Calculated properties

Compound	Symmetry	Case	Theory	Remark	Result
AuMgBa	P-6m2	neutral C in an interstitial position, supercell size: 24 atoms, reference: pure elements	MS0	doubtful: it includes the strain energy of another functional's geometry	energy of formation 1.99 eV
Ca2Au3Zn6	P31m	neutral Au vacancy, 33-atom cell	SOGGA	-	density of states within about 0.4 eV of the Fermi energy 0.425 states/eV per atom
NbTi5C6	C2/m	(010) surface, 9.2 Å film	r2SCAN+SOC	-	E_vac − E_F 3.69 eV
CuF3	P6322	-	TM	-	calculated ε(lowest unoccupied) − ε(highest occupied) 0.000 eV
Mn2WSi	P4/mmm	Al substitutional on Si, 1 out of 8	SCAN+rVV10	doubtful: it includes the strain energy of another functional's geometry	substitutional energy 0.20 eV
silver indium selenide (AgInSe2)	R-3m	Co substitutional on Ag, 1 out of 7	r2SCAN+rVV10	-	substitutional energy 1.29 eV
AuCu8	I4/mmm	(100) surface, 11.6 Å film	r²SCAN	-	nearest-neighbor distance averaged over all atoms 2.482 Å; slab thickness between the outermost nuclei 10.09 Å; minimum distance between any two atoms 2.423 Å
(101)-oriented VTiGe surface	P4/nmm	film thickness 9.5 Å	HSE	doubtful: it includes the strain energy of another functional's geometry	E_surf 2.91 J/m²
Fe4ZrSi2	P42/mnm	-	GGA-PBEsol	-	density of states within about 0.4 eV of the Fermi energy 0.939 states/eV per atom; spin polarization around the Fermi energy -3.29 %; maximum local spin moment 0.820 μB
LaBaF5	C2/c	neutral Cu in an interstitial position, supercell size: 28 atoms, reference: pure elements	r2SCAN+rVV10	doubtful: it includes the strain energy of another functional's geometry	energy of formation 4.24 eV
PtTi	P4/mmm	neutral Pt vacancy, 32-atom host supercell	GGA-PBEsol	-	density of states within about 0.4 eV of the Fermi energy 1.029 states/eV per atom
TaCuAg2Te4	P-42m	-	r²SCAN	-	hole effective mass (harmonic mean over directions) 0.594 mₑ; VRH shear modulus G 13.56 GPa; Young's modulus E in the Hill approximation 34.20 GPa; second-order elastic constant C11 44.61 GPa; second-order elastic constant C12 11.56 GPa; second-order elastic constant C13 13.45 GPa